Calculated properties

When gaseous ZrCl3(hmds) (name: (bis(trimethylsilyl)amido)trichlorozirconium) is calculated with binary-encounter-Bethe (BEB) theory on Hartree-Fock orbitals with an ωB97M-V threshold (remark: not checked against measurements), the total electron ionization cross section at 10 eV is 0.0784 Å², the total electron ionization cross section at 12 eV is 0.391 Å², the total electron ionization cross section at 15 eV is 3.27 Å², the total electron ionization cross section at 20 eV is 12.0 Å², the total electron ionization cross section at 30 eV is 24.3 Å² and the total electron ionization cross section at 50 eV is 34.4 Å². We ran binary-encounter-Bethe (BEB) theory on G0W0 levels//ωB97X-D3(BJ) on gaseous BH2 (name: boron dihydride) (remark: not checked against measurements) and found that its total electron ionization cross section at 10 eV is 0.0981 Å², its total electron ionization cross section at 12 eV is 0.313 Å², its total electron ionization cross section at 15 eV is 0.656 Å², its total electron ionization cross section at 20 eV is 1.39 Å², its total electron ionization cross section at 30 eV is 2.42 Å² and its total electron ionization cross section at 50 eV is 3.05 Å². We ran binary-encounter-Bethe (BEB) theory on G0W0 levels//ωB97X-D3(BJ) on gaseous Ga(acac)3 (name: tris(acetylacetonato)gallium) (remark: not checked against measurements) and found that its total electron ionization cross section at 10 eV is 0.905 Å², its total electron ionization cross section at 12 eV is 2.64 Å², its total electron ionization cross section at 15 eV is 7.01 Å², its total electron ionization cross section at 20 eV is 17.7 Å², its total electron ionization cross section at 30 eV is 33.6 Å² and its total electron ionization cross section at 50 eV is 47.5 Å². We ran binary-encounter-Bethe (BEB) theory on G0W0 levels//ωB97X-D3(BJ) on gaseous PbO (name: lead monoxide) (remark: not checked against measurements; too low, as an outer core shell is left out) and found that its total electron ionization cross section at 10 eV is 0.167 Å², its total electron ionization cross section at 12 eV is 0.878 Å², its total electron ionization cross section at 15 eV is 1.85 Å², its total electron ionization cross section at 20 eV is 3.30 Å², its total electron ionization cross section at 30 eV is 5.02 Å² and its total electron ionization cross section at 50 eV is 6.24 Å². When gaseous V(iPr)Cl3 (name: trichloro(isopropyl)vanadium) is calculated with binary-encounter-Bethe (BEB) theory on Hartree-Fock orbitals with an ωB97M-V threshold (remark: not checked against measurements; its ionization threshold is unsure), the total electron ionization cross section at 10 eV is 0.0906 Å², the total electron ionization cross section at 12 eV is 0.262 Å², the total electron ionization cross section at 15 eV is 1.95 Å², the total electron ionization cross section at 20 eV is 6.35 Å², the total electron ionization cross section at 30 eV is 12.7 Å² and the total electron ionization cross section at 50 eV is 18.1 Å². We ran binary-encounter-Bethe (BEB) theory on G0W0 levels//ωB97X-D3(BJ) on gaseous HfPh(OMe)3 (name: trimethoxo(phenyl)hafnium) (remark: not checked against measurements) and found that its total electron ionization cross section at 10 eV is 0.610 Å², its total electron ionization cross section at 12 eV is 2.31 Å², its total electron ionization cross section at 15 eV is 5.90 Å², its total electron ionization cross section at 20 eV is 13.2 Å², its total electron ionization cross section at 30 eV is 23.6 Å² and its total electron ionization cross section at 50 eV is 32.1 Å². When gaseous Mo(NtBu)Cl2 (name: (tert-butylimido)dichloromolybdenum) is calculated with binary-encounter-Bethe (BEB) theory on G0W0 levels//ωB97X-D3(BJ) (remark: not checked against measurements), the total electron ionization cross section at 10 eV is 0.197 Å², the total electron ionization cross section at 12 eV is 0.918 Å², the total electron ionization cross section at 15 eV is 3.92 Å², the total electron ionization cross section at 20 eV is 9.86 Å², the total electron ionization cross section at 30 eV is 18.0 Å² and the total electron ionization cross section at 50 eV is 24.3 Å². When gaseous Al(tBu)3 (name: tris(tert-butyl)aluminium) is calculated with binary-encounter-Bethe (BEB) theory on G0W0 levels//ωB97X-D3(BJ) (remark: not checked against measurements), the total electron ionization cross section at 10 eV is 0.567 Å², the total electron ionization cross section at 12 eV is 1.70 Å², the total electron ionization cross section at 15 eV is 5.81 Å², the total electron ionization cross section at 20 eV is 15.2 Å², the total electron ionization cross section at 30 eV is 28.3 Å² and the total electron ionization cross section at 50 eV is 38.2 Å². When gaseous La(vinyl)3 (name: trivinyllanthanum) is calculated with binary-encounter-Bethe (BEB) theory on G0W0 levels//ωB97X-D3(BJ) (remark: not checked against measurements), the total electron ionization cross section at 10 eV is 0.726 Å², the total electron ionization cross section at 12 eV is 2.68 Å², the total electron ionization cross section at 15 eV is 5.62 Å², the total electron ionization cross section at 20 eV is 10.5 Å², the total electron ionization cross section at 30 eV is 17.1 Å² and the total electron ionization cross section at 50 eV is 22.1 Å². We ran binary-encounter-Bethe (BEB) theory on G0W0 levels//ωB97X-D3(BJ) on gaseous Ir(O)H (name: hydridooxoiridium) (remark: not checked against measurements) and found that its total electron ionization cross section at 10 eV is 0.156 Å², its total electron ionization cross section at 12 eV is 0.779 Å², its total electron ionization cross section at 15 eV is 1.87 Å², its total electron ionization cross section at 20 eV is 3.85 Å², its total electron ionization cross section at 30 eV is 6.31 Å² and its total electron ionization cross section at 50 eV is 8.22 Å². We ran binary-encounter-Bethe (BEB) theory on G0W0 levels//ωB97X-D3(BJ) on gaseous Si(NMe2)3(OH) (name: tris(dimethylamino)(hydroxy)silane) (remark: not checked against measurements) and found that its total electron ionization cross section at 10 eV is 0.708 Å², its total electron ionization cross section at 12 eV is 1.69 Å², its total electron ionization cross section at 15 eV is 4.36 Å², its total electron ionization cross section at 20 eV is 11.0 Å², its total electron ionization cross section at 30 eV is 20.9 Å² and its total electron ionization cross section at 50 eV is 29.2 Å². We ran binary-encounter-Bethe (BEB) theory on G0W0 levels//ωB97X-D3(BJ) on gaseous Y(SMe)3 (name: tris(methanethiolato)yttrium) (remark: not checked against measurements) and found that its total electron ionization cross section at 10 eV is 0.847 Å², its total electron ionization cross section at 12 eV is 3.28 Å², its total electron ionization cross section at 15 eV is 7.09 Å², its total electron ionization cross section at 20 eV is 13.4 Å², its total electron ionization cross section at 30 eV is 21.4 Å² and its total electron ionization cross section at 50 eV is 26.7 Å². When gaseous Si(NCO)3 (name: tris(isocyanato)silicon) is calculated with binary-encounter-Bethe (BEB) theory on G0W0 levels//ωB97X-D3(BJ) (remark: not checked against measurements), the total electron ionization cross section at 10 eV is 0.0751 Å², the total electron ionization cross section at 12 eV is 0.275 Å², the total electron ionization cross section at 15 eV is 1.45 Å², the total electron ionization cross section at 20 eV is 4.19 Å², the total electron ionization cross section at 30 eV is 9.21 Å² and the total electron ionization cross section at 50 eV is 14.1 Å². We ran binary-encounter-Bethe (BEB) theory on G0W0 levels//ωB97X-D3(BJ) on gaseous CBr (name: bromomethylidyne radical) (remark: not checked against measurements) and found that its total electron ionization cross section at 10 eV is 0.0711 Å², its total electron ionization cross section at 12 eV is 0.247 Å², its total electron ionization cross section at 15 eV is 1.08 Å², its total electron ionization cross section at 20 eV is 2.55 Å², its total electron ionization cross section at 30 eV is 4.46 Å² and its total electron ionization cross section at 50 eV is 5.84 Å². When gaseous TeCl(OtBu) (name: (tert-butoxo)chlorotellurium) is calculated with binary-encounter-Bethe (BEB) theory on G0W0 levels//ωB97X-D3(BJ) (remark: not checked against measurements), the total electron ionization cross section at 10 eV is 0.531 Å², the total electron ionization cross section at 12 eV is 1.30 Å², the total electron ionization cross section at 15 eV is 3.76 Å², the total electron ionization cross section at 20 eV is 8.74 Å², the total electron ionization cross section at 30 eV is 15.7 Å² and the total electron ionization cross section at 50 eV is 21.0 Å². We ran binary-encounter-Bethe (BEB) theory on Hartree-Fock orbitals with an ωB97M-V threshold on gaseous ReS2 (name: rhenium disulfide) (remark: not checked against measurements) and found that its total electron ionization cross section at 10 eV is 0.261 Å². We ran binary-encounter-Bethe (BEB) theory on G0W0 levels//ωB97X-D3(BJ) on gaseous CFI2 (name: fluorodiiodomethyl radical) (remark: not checked against measurements) and found that its total electron ionization cross section at 10 eV is 0.150 Å², its total electron ionization cross section at 12 eV is 1.28 Å², its total electron ionization cross section at 15 eV is 3.52 Å², its total electron ionization cross section at 20 eV is 6.57 Å², its total electron ionization cross section at 30 eV is 10.5 Å² and its total electron ionization cross section at 50 eV is 13.0 Å². When gaseous Hf(OMe)4(py) (name: tetramethoxo(pyridine)hafnium) is calculated with binary-encounter-Bethe (BEB) theory on G0W0 levels//ωB97X-D3(BJ) (remark: not checked against measurements), the total electron ionization cross section at 10 eV is 0.191 Å², the total electron ionization cross section at 12 eV is 2.08 Å², the total electron ionization cross section at 15 eV is 5.58 Å², the total electron ionization cross section at 20 eV is 13.7 Å², the total electron ionization cross section at 30 eV is 25.6 Å² and the total electron ionization cross section at 50 eV is 35.8 Å². We ran binary-encounter-Bethe (BEB) theory on G0W0 levels//ωB97X-D3(BJ) on gaseous MoO2H(iPr-amd) (name: (N,N'-diisopropylacetamidinato)hydridodioxomolybdenum) (remark: not checked against measurements) and found that its total electron ionization cross section at 10 eV is 0.172 Å², its total electron ionization cross section at 12 eV is 0.890 Å², its total electron ionization cross section at 15 eV is 4.02 Å², its total electron ionization cross section at 20 eV is 11.5 Å², its total electron ionization cross section at 30 eV is 22.5 Å² and its total electron ionization cross section at 50 eV is 31.9 Å². We ran binary-encounter-Bethe (BEB) theory on G0W0 levels//ωB97X-D3(BJ) on gaseous SbBr2 (name: antimony dibromide) (remark: not checked against measurements) and found that its total electron ionization cross section at 10 eV is 0.275 Å², its total electron ionization cross section at 12 eV is 1.23 Å², its total electron ionization cross section at 15 eV is 3.87 Å², its total electron ionization cross section at 20 eV is 7.40 Å², its total electron ionization cross section at 30 eV is 11.4 Å² and its total electron ionization cross section at 50 eV is 13.6 Å². We ran binary-encounter-Bethe (BEB) theory on G0W0 levels//ωB97X-D3(BJ) on gaseous SiMe3(dmp) (name: (3-dimethylaminopropyl)trimethylsilane) (remark: not checked against measurements) and found that its total electron ionization cross section at 10 eV is 0.243 Å², its total electron ionization cross section at 12 eV is 1.13 Å², its total electron ionization cross section at 15 eV is 4.13 Å², its total electron ionization cross section at 20 eV is 11.3 Å², its total electron ionization cross section at 30 eV is 21.4 Å² and its total electron ionization cross section at 50 eV is 29.3 Å². We ran binary-encounter-Bethe (BEB) theory on G0W0 levels//ωB97X-D3(BJ) on gaseous SiH2(CO) (name: carbonyldihydridosilicon) (remark: not checked against measurements) and found that its total electron ionization cross section at 10 eV is 0.241 Å², its total electron ionization cross section at 12 eV is 0.725 Å², its total electron ionization cross section at 15 eV is 1.70 Å², its total electron ionization cross section at 20 eV is 3.32 Å², its total electron ionization cross section at 30 eV is 5.63 Å² and its total electron ionization cross section at 50 eV is 7.24 Å². When gaseous SbH2(SiMe3) (name: dihydrido(trimethylsilyl)antimony) is calculated with binary-encounter-Bethe (BEB) theory on G0W0 levels//ωB97X-D3(BJ) (remark: not checked against measurements), the total electron ionization cross section at 10 eV is 0.402 Å², the total electron ionization cross section at 12 eV is 1.50 Å², the total electron ionization cross section at 15 eV is 4.02 Å², the total electron ionization cross section at 20 eV is 8.89 Å², the total electron ionization cross section at 30 eV is 15.1 Å² and the total electron ionization cross section at 50 eV is 19.0 Å². We ran binary-encounter-Bethe (BEB) theory on G0W0 levels//ωB97X-D3(BJ) on gaseous SiH(OSiH3) (name: hydrido(siloxo)silicon) (remark: not checked against measurements) and found that its total electron ionization cross section at 10 eV is 0.193 Å², its total electron ionization cross section at 12 eV is 0.652 Å², its total electron ionization cross section at 15 eV is 1.83 Å², its total electron ionization cross section at 20 eV is 4.17 Å², its total electron ionization cross section at 30 eV is 7.27 Å² and its total electron ionization cross section at 50 eV is 9.40 Å². We ran binary-encounter-Bethe (BEB) theory on G0W0 levels//ωB97X-D3(BJ) on gaseous Si(NMe2)3(OMe) (name: tris(dimethylamino)(methoxy)silane) (remark: not checked against measurements) and found that its total electron ionization cross section at 10 eV is 0.734 Å², its total electron ionization cross section at 12 eV is 1.85 Å², its total electron ionization cross section at 15 eV is 4.76 Å², its total electron ionization cross section at 20 eV is 12.1 Å², its total electron ionization cross section at 30 eV is 23.0 Å² and its total electron ionization cross section at 50 eV is 32.0 Å². When gaseous BF(NH3) (name: amminefluoroboron) is calculated with binary-encounter-Bethe (BEB) theory on G0W0 levels//ωB97X-D3(BJ) (remark: not checked against measurements), the total electron ionization cross section at 10 eV is 0.0280 Å², the total electron ionization cross section at 12 eV is 0.340 Å², the total electron ionization cross section at 15 eV is 0.972 Å², the total electron ionization cross section at 20 eV is 2.10 Å², the total electron ionization cross section at 30 eV is 4.06 Å² and the total electron ionization cross section at 50 eV is 5.81 Å². We ran binary-encounter-Bethe (BEB) theory on G0W0 levels//ωB97X-D3(BJ) on gaseous RuI2(CO)2 (name: dicarbonyldiiodoruthenium) (remark: not checked against measurements) and found that its total electron ionization cross section at 10 eV is 0.487 Å², its total electron ionization cross section at 12 eV is 2.46 Å², its total electron ionization cross section at 15 eV is 5.89 Å², its total electron ionization cross section at 20 eV is 10.5 Å², its total electron ionization cross section at 30 eV is 17.0 Å² and its total electron ionization cross section at 50 eV is 21.4 Å². We ran binary-encounter-Bethe (BEB) theory on G0W0 levels//ωB97X-D3(BJ) on gaseous HfF2(NMe2)2 (name: bis(dimethylamido)difluorohafnium) (remark: not checked against measurements) and found that its total electron ionization cross section at 10 eV is 0.348 Å², its total electron ionization cross section at 12 eV is 1.01 Å², its total electron ionization cross section at 15 eV is 2.66 Å², its total electron ionization cross section at 20 eV is 7.48 Å², its total electron ionization cross section at 30 eV is 14.8 Å² and its total electron ionization cross section at 50 eV is 21.2 Å². We ran binary-encounter-Bethe (BEB) theory on G0W0 levels//ωB97X-D3(BJ) on gaseous SiBr3 (name: tribromosilyl radical) (remark: not checked against measurements) and found that its total electron ionization cross section at 10 eV is 0.125 Å², its total electron ionization cross section at 12 eV is 0.786 Å², its total electron ionization cross section at 15 eV is 3.48 Å², its total electron ionization cross section at 20 eV is 7.66 Å², its total electron ionization cross section at 30 eV is 12.6 Å² and its total electron ionization cross section at 50 eV is 15.7 Å². When gaseous Te(vinyl) (name: vinyltellurium) is calculated with binary-encounter-Bethe (BEB) theory on G0W0 levels//ωB97X-D3(BJ) (remark: not checked against measurements), the total electron ionization cross section at 10 eV is 0.778 Å², the total electron ionization cross section at 12 eV is 1.84 Å², the total electron ionization cross section at 15 eV is 3.58 Å², the total electron ionization cross section at 20 eV is 6.04 Å², the total electron ionization cross section at 30 eV is 9.13 Å² and the total electron ionization cross section at 50 eV is 11.0 Å². When gaseous GeHI3 (name: triiodogermane) is calculated with binary-encounter-Bethe (BEB) theory on G0W0 levels//ωB97X-D3(BJ) (remark: not checked against measurements), the total electron ionization cross section at 10 eV is 0.0831 Å², the total electron ionization cross section at 12 eV is 2.25 Å², the total electron ionization cross section at 15 eV is 6.34 Å², the total electron ionization cross section at 20 eV is 11.6 Å², the total electron ionization cross section at 30 eV is 17.5 Å² and the total electron ionization cross section at 50 eV is 20.4 Å². We ran binary-encounter-Bethe (BEB) theory on Hartree-Fock orbitals with an ωB97M-V threshold on gaseous Zr(OMe)4(NHMe2) (name: (dimethylamine)tetramethoxozirconium) (remark: not checked against measurements) and found that its total electron ionization cross section at 10 eV is 0.249 Å², its total electron ionization cross section at 12 eV is 1.06 Å², its total electron ionization cross section at 15 eV is 3.37 Å², its total electron ionization cross section at 20 eV is 9.14 Å², its total electron ionization cross section at 30 eV is 18.6 Å² and its total electron ionization cross section at 50 eV is 27.2 Å².